DFT results

1. rhombohedral cobalt copper germanide (Co3CuGe4) [R3, #146], dilute limit of As doping: DFT (r2SCAN) solution energy of As relative to its pure element 0.44 eV, enthalpy of dissolution per As atom at saturation 0.75 eV, ΔV per As atom 2.6 Å3, change in heat of solution ΔH_sol on going from the elemental reference to saturation 0.31 eV
2. tetragonal cobalt nickel silicide (CoNiSi4) [P4/mmm, #123], dilute limit of As doping: DFT (r2SCAN) solution energy of As relative to its pure element 0.75 eV, enthalpy of dissolution per As atom at saturation 0.92 eV, ΔV per As atom 3.7 Å3, change in heat of solution ΔH_sol on going from the elemental reference to saturation 0.17 eV